| Crystal | Symmetry | Case | Method | Ionization potential [eV] |
|---|---|---|---|---|
| ferroelectric lithium metaniobate | #161 | (11-20) surface, 7.7 Å thick | PBEsol | 7.20 |
| monoclinic hafnium(IV) oxide | #14 | (010) surface, 10.4 Å thick | HSE06@PBE | 4.92 |
| bismoclite (bismuth(III) oxychloride) | - | 2D form, layer count 2 | PBE+D4 | 7.45 |
| SnSiO4 | Cmmm | (010) surface, 9.7 Å film | HSE06@PBE | 8.28 |